Computed values

| formula | symmetry | case | functional | remark | mean distance from the doped site to its 6 nearest neighbours [Å] |
|---|---|---|---|---|---|
| TiZrGe2O8 | #35 | substitutional antimony on the germanium site (site 1 of 2), 1 out of 4 | DFT (PBEsol) | doubtful | 2.014 |
| HfMoSn2Se8 | - | Ga substituting for Sn in a sheet, 1 in 6 | r2SCAN meta-GGA | - | 2.642 |
| barium yttrium oxide (Ba3Y4O9) | #146 | substitutional platinum on the yttrium site (site 2 of 4), 1 out of 8 | r2SCAN meta-GGA | doubtful: the result may have an error that comes from the set-up or the analysis | 2.350 |
| tungsten molybdenum chromium nitride (W3Mo3Cr2N8) | #156 | substitutional antimony on the molybdenum site (site 3 of 3), Sb doping level: 16.7% | DFT (PBEsol) | doubtful: a label or description may not fit the structure that was computed | 2.706 |